Crystal & Symmetry & Method & Bulk modulus [GPa] \\
\hline
CdIn2GeSb4 & I-42m & DFT-PBEsol & 45 \\
GaAl2NAs2 & Imm2 & PET-OMAD-S (machine-learned potential) & 86 \\
VMo & Pm-3m & DFT-PBEsol & 244 \\
IrPt5Ni3 & P31m & PET-OMat-S (machine-learned potential) & 230 \\